Calculated properties

crystalline Nb3Ru on amorphous HfSiO4, with 4.5 interfacial O atoms per nm² by r²SCAN (remark: a learned potential made the glass; this method failed its lab check) => effective gate work function φ_m,eff 4.416 eV